Calculated properties

According to HSE06, CaTiPb2O6 (F-43m) has a calculated bandgap energy of 3.5 eV.